First-principles data

compound & space group & system & method & theoretical energy gap [eV] \\
\hline
ZrNiSi & P63mc, #186 & - & r2SCAN meta-GGA & 0.00 \\
ordered Ba0.5Ca0.5CuSi & P-3m1, #164 & (11-20) facet, d_slab = 4.1 Å & DFT (PBEsol) & 0.00 \\